Calculated properties

Ru(hfac)(CO)2 adsorbed on Ru(0001), hfac: hexafluoroacetylacetonate by rev-vdW-DF2 -> shortest bond from adsorbate Ru to surface Ru 2.45 angstrom, closest C(ads)–Ru(surf) contact 2.10 angstrom, closest O(ads)–Ru(surf) contact 2.33 angstrom, r(Ru–C) within the adsorbate 1.99 angstrom, longest C–O bond in the adsorbed species 1.38 angstrom, r(Ru–O) within the adsorbate 2.15 angstrom